| crystal | symmetry | theory | remark | top zone-centre optical mode [cm^-1] |
|---|---|---|---|---|
| RbLi₂AsBr₆ | No. 148 | PET-OMAD-S (machine-learned potential) | without LO-TO splitting | 288 |